DFT results

AlGaIn6N8 [Pm], (001) biaxial strain, ε = -1%
functional: GFN1-xTB (tight binding)
energy relative to the unstrained cell: 1.604 meV/atom
mean in-plane stress, positive in tension: -1.457 GPa

CoCdO3 [Pm-3m]
functional: PBEsol
density: 7.164 g/cm³
mean distance to the nearest neighbour: 2.006 Å
lattice constant a: 3.705 Å
shortest distance from Co to another atom: 1.852 Å